Computed values

[HSE06] SrP6 [Fddd], at 4 GPa: calculated bandgap energy = 0.00 eV
[r2SCAN] monoclinic C12H4Br4O2 [P2_1/c, #14], pressurized to 2 GPa: calculated bandgap energy = 0.93 eV
[TASK] monoclinic Zn6S3SeTe2 [Cm, #8]: calculated bandgap energy = 2.05 eV
[HSE06] cubic CsVN2 [Fd-3m, #227], +1% [110] uniaxial strain, lateral dimensions fixed: calculated bandgap energy = 1.23 eV